According to PBEsol, Ni6CoSi7 in P4/mmm, #123 has a D_calc of 6.606 g/cm3, a mean nearest-neighbour (NN) spacing of 2.410 Å, an a of 2.765 Å, a lattice constant c of 19.97 Å and a first-shell ⟨d⟩ at the Ni site of 2.500 Å. At the HSE06 level, HgCdSSe in Cm, #8 shows a D_calc of 6.394 g/cm3, a mean nearest-neighbour (NN) spacing of 2.592 Å, an a of 15.78 Å, a b of 4.273 Å, a lattice constant c of 7.393 Å and a conventional unit-cell parameter β of 117.9 degrees. According to LDA, CoCuAl in I4mm, #107 has a density of states within about 0.2 eV of the Fermi energy of 0.491 states/eV per atom and an avg. Fermi velocity vF of 3.859 10⁵ m/s. According to r2SCAN, Mo3Rh in Pm-3n, #223 has a compression modulus of 280 GPa. According to SevenNet-l3i5 (machine-learned potential), Zr4C2NO in P-1 has a GH of 108.4 GPa, an E_Hill of 281.3 GPa, an ω_max(Γ) of the simulation cell of 632.7 cm^-1, an energy relative to the ordered Cmmm structure of -7.630 meV/atom, a Voigt-Reuss-Hill Poisson ratio ν_VRH of 0.297 and an isotropic aggregate VP of 7.416 km s⁻¹. According to PBEsol, BaZnSi in P6_3/mmc, #194 has a density of states within about 0.2 eV of the Fermi energy of 0.346 states/eV per atom. According to HSE06, Sn2GePb in P-6m2, #187 (+1.6% (10-10) biaxial strain) has a calculated Eg of 0.00 eV. According to PBEsol, cubic potassium metaniobate (under 12 GPa pressure) has a calculated Eg (direct) of 2.255 eV. According to SevenNet-0 (machine-learned potential), V2MoPb in Ama2, #40 has an E_f of 0.30 eV atom⁻¹. At the HSE06 level, Al2BP2As in I-4m2 shows a calculated Eg (direct) of 1.617 eV. At the revTPSS level, TiRhCoTl in F-43m, #216 shows a net magnetization of 0.27 μB/atom. According to PBEsol, Si3C2Sn in P3m1 (+0.75% biaxial strain in the (0001) plane) has a volume of 15.3 Å³/atom. At the PET-MAD-S 1.6 (machine-learned potential) level, Sc3AlIn2F14 in Imm2, #44 shows a lowest zone-center optical phonon frequency (negative if imaginary) of -40.21 cm^-1. At the PBEsol level, a 2D form of AgF (argentous fluoride) (under an in-plane biaxial strain of -2%) shows a WF of 7.74 eV. According to HSE06, CaIrP in Pmc2_1, #26 has a density of states within about 0.4 eV of the Fermi energy of 0.435 states/eV per atom. At the PET-OMat-S (machine-learned potential) level, MnMo3Ga4 in P4/mmm, #123 (remark: not the ground state) shows a GH of 41.21 GPa, an E_Hill of 112.3 GPa, a C11 of 154.7 GPa, a C12 of 136.4 GPa, a C13 of 96.86 GPa and a C33 of 264.2 GPa.